formula  space group  functional  result
Ca3Ir4Ge4 (calcium iridium germanide)  I-43m, no. 217  r2SCAN  average frequency weighted by the Ca partial VDOS 147 1/cm; average frequency weighted by the Ir partial VDOS 125 1/cm; average frequency weighted by the Ge partial VDOS 192 1/cm
MgAu2F8 (magnesium gold fluoride)  P21/c, no. 14  r2SCAN  average frequency weighted by the Mg partial VDOS 318 1/cm; average frequency weighted by the Au partial VDOS 147 1/cm; average frequency weighted by the F partial VDOS 322 1/cm
InAsO4·H2O  P-1  r2SCAN  average frequency weighted by the In partial VDOS 166 1/cm; average frequency weighted by the H partial VDOS 1657 1/cm; average frequency weighted by the As partial VDOS 332 1/cm; average frequency weighted by the O partial VDOS 455 1/cm
Ag2ZnSiTe4  I-4, no. 82  r2SCAN+rVV10  average frequency weighted by the Ag partial VDOS 80 1/cm; average frequency weighted by the Zn partial VDOS 137 1/cm; average frequency weighted by the Si partial VDOS 314 1/cm; average frequency weighted by the Te partial VDOS 112 1/cm
ZrTe4 (zirconium telluride)  P4/mcc, no. 124  r2SCAN+rVV10  average frequency weighted by the Zr partial VDOS 162 1/cm; average frequency weighted by the Te partial VDOS 104 1/cm
Li2B6O9F2  Cc  r2SCAN  average frequency weighted by the Li partial VDOS 332 1/cm; average frequency weighted by the B partial VDOS 917 1/cm; average frequency weighted by the O partial VDOS 583 1/cm; average frequency weighted by the F partial VDOS 353 1/cm
NaY3SiS7  P63  r2SCAN  average frequency weighted by the Na partial VDOS 247 1/cm; average frequency weighted by the Y partial VDOS 131 1/cm; average frequency weighted by the Si partial VDOS 393 1/cm; average frequency weighted by the S partial VDOS 246 1/cm
Zn2GeSiAs4  I-42m  r2SCAN  average phonon frequency 194 1/cm; Debye temperature θ_D from the average phonon frequency 372 K; largest phonon band gap 83 1/cm; E_ZPE 36.1 meV atom⁻¹; specific heat c_v at 298 K 0.345 J g⁻¹ K⁻¹
Cu2HgO4 (copper mercury oxide)  I41/a, no. 88  r2SCAN  average frequency weighted by the Cu partial VDOS 278 1/cm; average frequency weighted by the Hg partial VDOS 87 1/cm; average frequency weighted by the O partial VDOS 441 1/cm
MnP-type PdGe  Pnma  r2SCAN  average frequency weighted by the Pd partial VDOS 129 1/cm; average frequency weighted by the Ge partial VDOS 163 1/cm
Hf2N2S  Immm, no. 71  r2SCAN  average frequency weighted by the Hf partial VDOS 151 1/cm; average frequency weighted by the N partial VDOS 559 1/cm; average frequency weighted by the S partial VDOS 224 1/cm
La3Al5S12 (lanthanum aluminum sulfide)  Ia-3d, no. 230  r2SCAN  average frequency weighted by the La partial VDOS 109 1/cm; average frequency weighted by the Al partial VDOS 299 1/cm; average frequency weighted by the S partial VDOS 246 1/cm